{"compound": "S⁻ formation from gaseous AsS2 by electron-induced ion-pair dissociation, leaving AsS⁺", "method": "ωB97M-V//ωB97X-D3(BJ)", "remark": "not checked against measurements", "thermochemical reaction threshold ΔE(0 K) [eV]": 8.24}
{"compound": "gas-phase negative ion formation via e⁻ + BBrI2 → BI2 + Br⁻", "method": "CCSD(T)//ωB97X-D3(BJ)", "remark": "not checked against measurements", "thermochemical reaction threshold ΔE(0 K) [eV]": 0.83}
{"compound": "gas-phase dissociative electron attachment e⁻ + HfCpMe → HfCp⁻ + CH3", "method": "CCSD(T)//ωB97X-D3(BJ)", "remark": "not checked against measurements; spin-contaminated", "thermochemical reaction threshold ΔE(0 K) [eV]": 2.55}
{"compound": "the gas-phase dissociative electron attachment e⁻ + PMe2(NCO) → PMe2⁻ + NCO", "method": "ωB97M-V//ωB97X-D3(BJ)", "remark": "not checked against measurements", "thermochemical reaction threshold ΔE(0 K) [eV]": 3.31}